* delta-AuSn (P63/mmc): r2SCAN+rVV10 density of states within about 0.4 eV of the Fermi level 0.300 states/eV per atom